When the reaction Si-O + HCl → Si-Cl + H-O of one molecule with one Si-O bond in phosphosilicate glass (P/Si molar ratio 0.125, simulated as Si<sub>32</sub>P<sub>4</sub>O<sub>74</sub>) (one representative site, d(Si–O) = 1.62 Å, ∠Si–O–Si = 141°, attacked Si bound to 4 O, leaving O to 2 Si) is calculated with PBE0-D3(BJ) on r²SCAN+rVV10 geometries (remark: the same calculation in r2SCAN+rVV10 missed its lab check on reaction energies; the glass is a bond-switching model; other bonds change too), the ΔE<sub>rxn</sub> (vs. free molecule + empty glass, negative = favourable) is 1.06 eV. When the reaction PH* → H* + P* on Al/Ni-terminated NiAl(110) is calculated with RPBE//rev-vdW-DF2 (remark: not checked against measurements), the ΔE of reaction with adsorbates at infinite separation is -0.14 eV. We ran RPBE//rev-vdW-DF2 on *CFO → *CO + *F over Rh(211) (remark: not checked against measurements) and found that its ΔE of reaction with adsorbates at infinite separation is -1.14 eV. We ran RPBE//rev-vdW-DF2 on the surface reaction CH<sub>2</sub>C(C)CH<sub>2</sub>O(ads) + O(ads) → CH<sub>2</sub>C(C)CHO(ads) + OH(ads) on Ru(10-15) (remark: not checked against measurements) and found that its ΔE of reaction with adsorbates at infinite separation is 0.11 eV. We ran rev-vdW-DF2 on the surface reaction chain-C6(ads) → CCCCC(ads) + C(ads) on Ir(211) (chain-C6: a chain of bare carbon atoms) (remark: not checked against measurements) and found that its ΔE of reaction with adsorbates at infinite separation is -0.33 eV. When the reaction O-H* + HfCl4 → O-HfCl3* + HCl (first ligand exchange) on hydroxylated monoclinic ZrO2(-111), with 4.5 bridging OH per nm² (1.33 nm² cell) is calculated with ωB97M-V//r²SCAN+rVV10 (remark: not checked against measurements), the overall reaction energy, from separated reactants to separated products is -2.16 eV, the E<sub>rxn</sub> with the gaseous product still adsorbed, relative to the separated reactants is -2.85 eV and the desorption energy E<sub>des</sub> (gaseous product) is 0.69 eV. We ran RPBE//rev-vdW-DF2 on the Mo(NH<sub>2</sub>)Br<sub>4</sub>(ad) → Mo(HBr)(NH)Br<sub>3</sub>(ad) step on the Mo/N termination of β-Mo<sub>2</sub>N(001) (remark: this method puts whole depositions too far uphill) and found that its ΔE of reaction with adsorbates at infinite separation is 1.43 eV. When the reaction BuCHCH2 → C6H11* + H* (by C-H scission; BuCHCH2 = 1-hexene) on bare Mo(110) (1.12 nm² cell) is calculated with rev-vdW-DF2//r²SCAN+rVV10 (remark: not checked against measurements), the reaction energy to the adsorbed products, relative to the separated reactants is -2.53 eV. We ran optB88-vdW//rev-vdW-DF2 on Al(CH<sub>3</sub>)<sub>2</sub>ClF(ads) + TiF<sub>3</sub>(ads) → Ti(CH<sub>3</sub>)F<sub>3</sub>(ads) + Al(CH<sub>3</sub>)ClF(ads) on Al-terminated γ-TiAl(110) (remark: this method puts whole depositions too far uphill) and found that its ΔE of reaction with adsorbates at infinite separation is -0.56 eV. We ran ωB97M-V//r²SCAN+rVV10 on the reaction O-H* + O-ZnMe* → (O)2Zn* + CH4 (later ligand exchange; following O-H* + ZnMe2 → O-ZnMe* + CH4; the grafted Zn is bonded to one O of the surface) on amorphous SiO2 with 4.1 OH per nm² (1.45 nm² cell) (remark: not checked against measurements; may be largely strain; one patch of a glass that a learned potential made) and found that its reaction energy including product desorption is 0.11 eV, its reaction energy to the adsorbed products, before desorption is -0.05 eV and its desorption energy E<sub>des</sub> (gaseous product) is 0.16 eV. When the reaction Ti(cyclo[CCHCHCHCH])(CH3)2(Cp)* → Ti(CH3)2(Cp)* + cyclo[CCHCHCHCH]* on Al-terminated Al3Ti(110) is calculated with optB88-vdW//rev-vdW-DF2 (remark: this method puts whole depositions too far uphill), the ΔE of reaction with adsorbates at infinite separation is 0.14 eV. When the etch step *Al + *OH + HBr(g) → *Al-Br + H2O(g) (HBr turning OH into H2O) on AlN(0001), with OH on three in four of the top Al atoms and H2O on the rest (1.00 nm² cell) is calculated with RPBE//r²SCAN+rVV10 (remark: not checked against measurements; other bonds change too; the polar slab has an unscreened field; the surface is metastable, as it has a lower form), the energy of the separated products relative to the separated reactants is -0.04 eV, the energy of reaction from infinitely separated reactants to surface-bound products prior to desorption is 0.49 eV and the desorption energy E<sub>des</sub> of the volatile product is -0.53 eV.